First-principles data

At the an optimally tuned hybrid with spin-orbit coupling level, Rb2AgTaS4 (Fddd, orthorhombic) shows a calculated band gap of 4.4 eV.
According to HSE06, Ba4Bi3 (I-43d, cubic) has a calculated band gap of 0.0 eV.
According to r²SCAN, Sc2Sb (P4/nmm, tetragonal) has a calculated band gap of 0.0 eV.
At the HSE06 level, CaSn4Te5 (R-3m, rhombohedral) shows a calculated band gap of 0.6 eV.
According to r²SCAN, CaLaMgTaO6 (Pc, monoclinic) has a calculated band gap of 4.7 eV.
According to HSE06, Sb2TeS5 (Cmcm) has a calculated band gap of 0.7 eV.
At the HSE06 level, Hf7Ru(P2O7)8 (P1) shows a calculated band gap of 2.3 eV.
According to DD-RSH-CAM with spin-orbit coupling, ordered Mg0.25Cd0.25Zn0.5S (I-42m, tetragonal) has a calculated band gap of 4.0 eV.